DFT results

We ran r²SCAN on orthorhombic divanadium hydride (space group C222) and found that its r2SCAN electron-phonon resistivity at 300 K in the lowest-resistivity direction is 14.86 μΩ cm, its maximum-to-minimum directional resistivity ratio from the r²SCAN functional is 1.35, its ρ_ph(77 K) from Ziman's formula with r2SCAN is 1.60 μΩ cm, its phonon-limited (1/ρ)(dρ/dT) at T = 300 K from r2SCAN is 0.398 % per K, its Drude mean free time of electrons at 300 K from the r2SCAN functional is 10.0 fs and its plasma energy ħω_p (r2SCAN) is 5.24 eV.

We ran r²SCAN on rhombohedral barium titanate (space group R3m) and found that its d_h is 23.5 pC/N, its lowest eigenvalue of the piezoelectric strain tensor d_3jk (field along polar axis 3) is 5.3 pC/N, its maximum shear piezoelectric coefficient is 330.1 pC/N and its maximum thickness-shear mode (TSM) coupling k² is 78.5 %.

We ran r2SCAN, with independent particles on cubic Re2 Ta1 W1 (space group Fm-3m) and found that its k (film, λ = 193 nm) is 3.48, its real part of the film's complex refractive index at 193 nm is 1.87 and its thickness giving an optical density (OD) of 3 at a wavelength of 193 nm is 30 nm.

When orthorhombic Au3 Bi2 Pb1 Pt2 Sc5 Sn2 (space group Imm2) is calculated with HSE06, the computed bandgap energy is 0.40 eV.